Calculated properties

ZnNiSi2O6 [C2/c], (010) surface by r2SCAN+U => VBM depth below vacuum 7.20 eV